Calculated properties

- Bi3Au3Te5Se [Cm]: HISS orientationally averaged effective hole mass (harmonic average) 0.303 m0
- Sn4HfSe10 [P-3m1], (0001) in-plane biaxial strain of +1.5%: r2SCAN+D3(BJ) orientationally averaged effective hole mass (harmonic average) 0.704 m0, strain energy per atom 4.656 meV atom⁻¹, mean in-plane stress σ_∥ (positive = tensile) 1.901 GPa
- RhPS [Pmn21]: r2SCAN orientationally averaged effective hole mass (harmonic average) 0.662 m0, Voigt–Reuss–Hill shear modulus 98.12 GPa, Hill-averaged Young's modulus 246.5 GPa, Voigt-Reuss-Hill Poisson ratio ν_VRH 0.256, polycrystalline longitudinal sound velocity 7.114 km s⁻¹
- C6H6Se4 [P2_1]: rVV10 (remark: doubtful) orientationally averaged effective hole mass (harmonic average) 1.530 m0